Computed values

formula & symmetry & theory & ΔE_mix vs. Cmcm SrCaCuN and Cmcm BaCaCuN [meV/atom] \\
\hline
orthorhombic ordered Ba0.5Sr0.5CaCuN & Amm2 & HSE06 & 0.932 \\